{"compound": "anatase TiO2", "space_group": "I41/amd", "system": "Al on Ti's site next to interstitial H, charge +1, spin 1/2, about Cs symmetry, nucleus: Ti with 6 O at 1.85 to 2.08 Å, 2.08 Å from the atom with the most spin", "method": "r2SCAN on HSE06 geometries", "remark": "a lower, rearranged state exists", "⁴⁷Ti quadrupolar coupling constant [MHz]": 19.5, "spin density integrated over the atom's Voronoi cell [electrons]": -0.024}
{"compound": "tetragonal TiSrO3", "system": "Tc dopant on a Ti site, charge -1, spin 1, about C2h symmetry, nucleus: Ti with 6 O at 1.87 to 2.00 Å, 3.88 Å from the atom with the most spin, mean of 2 alike", "method": "HSE06", "remark": "not checked against measurements; some of the distortion may be the host's own", "⁴⁷Ti quadrupolar coupling constant [MHz]": -13.9, "quadrupolar asymmetry parameter ηQ": 0.32}
{"compound": "monoclinic HfO2", "system": "Li interstitial adjacent to a Ti dopant on a Hf site, charge -1, spin 1, about C1 symmetry, nucleus: Ti with 7 O at 2.09 to 2.38 Å and 1 Li at 2.31 Å, part of the defect and with the most spin", "method": "HSE06", "remark": "not checked against measurements; the sign means little, as η is near 1", "⁴⁷Ti quadrupolar coupling constant [MHz]": 23.2, "quadrupolar asymmetry parameter ηQ": 0.99}
{"compound": "4H-SiC", "system": "Ti dopant on a Si site adjacent to antisite Si on the C sublattice, 4H polytype, charge -1, spin 1/2, on the quasi-cubic site of C and the quasi-cubic site of Si, about Cs symmetry, nucleus: Ti with 4 C at 1.98 to 2.36 Å and 3 Si at 2.35 to 2.64 Å, part of the defect and with the most spin", "method": "r2SCAN on HSE06 geometries", "remark": "not checked against measurements; a mean over unlike nuclei or directions", "⁴⁷Ti quadrupolar coupling constant [MHz]": -9.30}
{"compound": "wurtzite AlN", "space_group": "P63mc", "system": "Ge on Al's site next to Ti on Al's site, charge -1, spin 1/2, about Cs symmetry, nucleus: Ti with 4 N at 1.88 to 2.20 Å and 1 Ge at 2.62 Å, part of the defect and with the most spin", "method": "PBEsol on HSE06 geometries", "remark": "not checked against measurements", "⁴⁷Ti quadrupolar coupling constant [MHz]": -27.4}